## fcc Cu(110) under a thin melt-quenched Al2O3 layer, layer of 51 atoms per nm², mean of 2 samples, 108 Å² surface cell
PBEsol + Boltzmann transport results
remark: the same calculation in r2SCAN missed its lab check; a learned potential made the layer
diffuseness 1 - p of electron scattering (share of drift momentum lost, 0 if specular): 0.435
added resistivity times thickness per surface of a thick film (averaged over current directions): 5.70 μΩ cm nm
added resistivity times thickness per surface of a thick film (current along [1-10]): 5.80 μΩ cm nm
added resistivity times thickness per surface of a thick film (current along [001]): 5.60 μΩ cm nm

## gas-phase electron-impact dissociative ionization SiHClI2 + e⁻ → Cl⁺ + SiHI2 + 2e⁻
ωB97M-V//ωB97X-D3(BJ) results
remark: not checked against measurements
thermochemical threshold energy at 0 K: 17.52 eV

## amorphous Al2O3 with 7.2 OH per nm², reaction O-H* + MoCl5 → O-MoCl4* + HCl at a full inhibitor layer of butylphosphonic acid (bound by BuPO3H2 + OH* → PC4H10O3* + H2O; 5.4 per nm²), 1.11 nm² cell, gas at 10 Pa
transition-state theory on r²SCAN+rVV10 results
remark: not checked against measurements; from a constrained structure, not a true saddle; one patch of a glass that a learned potential made; the reference layer relaxed to a lower form; the slab has a lower form; with estimated vibrations
log10 of the prefactor of the reaction from the adsorbed state in s⁻¹ (400 °C): 10.3
log10 of the rate constant of the reaction from the adsorbed state in s⁻¹ (400 °C): -60.0

## Ru vacancy in a stack of amorphous SiO2 between Ru(0001) electrodes with 1.1 more O per nm², in the electrode's outer plane at interface 1, at a site bonded to 1 O + 9 Ru, 10.5×10¹³ per cm²
hybrid DFT (HSE06) results
remark: one site in one model; run without spin; a hybrid's energy for a metal is a doubtful reference; not checked against measurements
formation energy at the electrode's Fermi level (against hcp Ru): 1.14 eV

## zinc-blende aluminium phosphide (F-43m), Sb on the P site
G0W0@r²SCAN + r²SCAN relaxation energies results
remark: not converged with the cell's size; not checked against measurements
transition level above valence band (+1/0): 0.20 eV

## isolated neutral Zn–Mo diatomic system, lowest electronic state found, relative to the separate atoms
scalar-relativistic CCSD(T) results
remark: not checked against measurements
interaction energy (0.7 Å apart): 581.0 eV
interaction energy (0.8 Å apart): 339.9 eV
interaction energy (0.9 Å apart): 209.6 eV
interaction energy (1 Å apart): 133.6 eV
interaction energy (1.1 Å apart): 86.69 eV
interaction energy (1.2 Å apart): 56.75 eV

## monoclinic HfO2 (P21/c), Si on Hf's site next to a vacancy of O, charge +1, spin 1/2, on the O site with 3 Hf at a mean 2.08 Å, about C1 symmetry, nucleus: O with 4 Hf at 2.11 to 2.30 Å, 2.11 Å from the atom with the most spin
hybrid DFT (HSE06) results
remark: this charge is never the stable one
net p spin on the atom (in its PAW sphere): 0.007 electrons

## freestanding anatase-phase (I41/amd) TiO2 nanosheet with (110) faces and 18 cation layers, bare
r²SCAN+rVV10 results
remark: not checked against measurements
effective coordination number in cation layer 1 (counted from the surface, mean of both faces): 4.0
effective coordination number in cation layer 2 (counted from the surface, mean of both faces): 5.4
effective coordination number in cation layer 3 (counted from the surface, mean of both faces): 5.9
effective coordination number in cation layer 4 (counted from the surface, mean of both faces): 5.9
effective coordination number in cation layer 5 (counted from the surface, mean of both faces): 5.9
effective coordination number in cation layer 6 (counted from the surface, mean of both faces): 5.9

## first transition state in the aqueous cleavage of the Hf-N bond of Hf(NH2)3-NHHf(NH2)3 (a cluster model of a nitrogen-rich nitride of Hf) by HF2⁻, 3 further explicit waters, etchant at 1 mol/L, a path on which the metal first binds the new group; at this point: Hf-F forms
ωB97M-V/SMD//B3LYP-D4 results
Hf-N Wiberg bond order (bond to the leaving group): 0.51
intrinsic atomic orbital charge on the central Hf: 1.54 e
intrinsic atomic orbital charge on the leaving N: -0.97 e
Hf-F Wiberg bond order (forming bond): 0.04

## a-Ta2O5 slab with 4.7 surface OH per nm², HfCl4 adsorbed on a full inhibitor layer of ethanol (bound by EtOH + OH* → C2H5O* + H2O; 4.7 per nm²), 1.27 nm² cell
r²SCAN+rVV10 results
remark: one patch of a glass that a learned potential made; the slab has a lower form
shortest distance from the molecule's Hf to an inhibitor's H: 3.34 Å
height of the precursor's Hf above the undisturbed layer's top heavy atom: 1.5 Å
net Bader charge of the adsorbed molecule: 0.01 e

## (110) MgF2, ligand transfer F* + Si(CH3)4 → CH3* + SiF(CH3)3, which hands CH3 to a top Mg atom (originally bonded to 5 F), 1.58 nm² cell
ωB97M-V//r²SCAN+rVV10 results
remark: r2SCAN+rVV10 missed its lab check on barriers
activation barrier (from the adsorbed state): 2.53 eV
transition-state energy (relative to the separated reactants): 1.62 eV
reverse barrier (from the adsorbed products): 0.73 eV
overall barrier (largest rise from any state to a later one, desorption included): 2.53 eV

## Au_6/θ-TaN(0001):NH (1 ML, on the next N sites), lowest heaped or upright form
DFT-PBEsol results
remark: an idealized termination
shortest Au-Au distance within the cluster: 2.59 Å
shortest distance to a surface N atom: 2.23 Å
net Bader charge on the cluster: -0.30 e
net Hirshfeld spin moment on the cluster: 0.0 μB
adhesion energy against the free cluster frozen in this shape (positive if bound): 1.23 eV

## the reaction MoI4* → MoI3* + I* on Si-terminated tetragonal MoSi2(112)
harmonic transition-state theory on RPBE//rev-vdW-DF2 results
remark: it probably has a faster way to split; no saddle, as the path falls straight to the products; further bonds break past the saddle
log10 of the forward rate constant in s⁻¹ (200 °C): 11.5
log10 of the forward rate constant in s⁻¹ (300 °C): 11.6
log10 of the forward rate constant in s⁻¹ (400 °C): 11.7
log10 of the backward rate constant in s⁻¹ (300 °C, per site at unit coverages): -6.9
log10 of the reaction probability per collision from the gas (300 °C): 0.0

## H/Si(001)-(2×1), H-covered everywhere but the reaction site, reaction SiH2CH3* + H* → SiH2* + CH4(g) (elimination from an adsorbed fragment; the group's CH3 leaves with the other site's H) at the two atoms of one dimer (Si-SiH2CH3 and Si-H), 2.36 nm² cell
r²SCAN+rVV10 results
remark: not checked against measurements; may be too high, as the path was followed without spin; the path's product lies well above the lowest
reverse barrier (from the adsorbed products): 0.63 eV

## amorphous Si3N4 with surface densities of 4.3 NH2 and 4.3 NH per nm², reaction N-H* + Ru(C6H6)(chd) → N-Ru(C6H6)(chd·H)* (Ru(C6H6)(chd) = (benzene)(1,3-cyclohexadiene)ruthenium), 1.16 nm² cell
ωB97M-V//r²SCAN+rVV10 results
remark: r2SCAN+rVV10 missed its lab check on barriers; a lower path may exist; its edge-sharing tetrahedra may be unusually reactive; one patch of a glass that a learned potential made; other bonds change too; the slab has a lower form
activation barrier (from the adsorbed state): 2.26 eV
transition-state energy (relative to the separated reactants): 1.20 eV

## polar dissociation of an isolated GaH(OH)2 molecule to GaH(OH)⁺ and OH⁻ by electron impact
CCSD(T)//ωB97X-D3(BJ) results
remark: not checked against measurements
thermochemical threshold energy at 0 K: 10.06 eV